monoclinic CaLaGa3S7 [P21, #4]; r2SCAN; electron polaron coupling constant α: 1.97; polaron binding energy for electrons: 59 meV; polaron mass for electrons: 0.91 mₑ; Fröhlich coupling constant α for holes: 2.42; binding energy of the hole polaron: 72 meV; hole-polaron mass m_pol: 1.5 mₑ
tetragonal beryllium diphosphide [P41212, #92]; r2SCAN; electron polaron coupling constant α: 0.071; polaron binding energy for electrons: 4.7 meV; polaron mass for electrons: 1.1 mₑ; Fröhlich coupling constant α for holes: 0.050; binding energy of the hole polaron: 3.3 meV; hole-polaron mass m_pol: 0.64 mₑ
cubic TiMnPtAl [F-43m, #216]; r2SCAN; electron polaron coupling constant α: 0.238; polaron binding energy for electrons: 10 meV; polaron mass for electrons: 1.0 mₑ; Fröhlich coupling constant α for holes: 0.177; binding energy of the hole polaron: 7.6 meV; hole-polaron mass m_pol: 0.62 mₑ
monoclinic BiIn3S4 [Cc, #9]; r2SCAN+rVV10 and r2SCAN; electron polaron coupling constant α: 0.552; polaron binding energy for electrons: 15 meV; polaron mass for electrons: 0.25 mₑ; mean energy of the longitudinal polar phonons: 26 meV
orthorhombic SrCaZnAs2 [Cmc21, #36]; r2SCAN+rVV10 and r2SCAN; electron polaron coupling constant α: 0.702; polaron binding energy for electrons: 18 meV; polaron mass for electrons: 0.37 mₑ; Fröhlich coupling constant α for holes: 0.759; binding energy of the hole polaron: 20 meV; hole-polaron mass m_pol: 0.63 mₑ
monoclinic GeSb4S7 [P21/m, #11]; r2SCAN+rVV10 and r2SCAN; electron polaron coupling constant α: 1.11; polaron binding energy for electrons: 28 meV; polaron mass for electrons: 0.47 mₑ; Fröhlich coupling constant α for holes: 1.88; binding energy of the hole polaron: 47 meV; hole-polaron mass m_pol: 1.8 mₑ
trigonal KNaThF6 [P-3, #147]; r2SCAN; electron polaron coupling constant α: 17.3; Fröhlich coupling constant α for holes: 20.9; mean energy of the longitudinal polar phonons: 48 meV
tetragonal Ba4SrAu2O8 [I4/mmm, #139]; r2SCAN; electron polaron coupling constant α: 3.33; polaron binding energy for electrons: 118 meV; polaron mass for electrons: 1.5 mₑ; Fröhlich coupling constant α for holes: 5.33; binding energy of the hole polaron: 196 meV; mean energy of the longitudinal polar phonons: 34 meV